Calculated properties

1. NbCr2B4 (Immm): r²SCAN interband ε2 (3 eV) 14, interband ε2 (5 eV) 12
2. Ti5Si (R32): r²SCAN interband ε2 (3 eV) 16, interband ε2 (5 eV) 9.5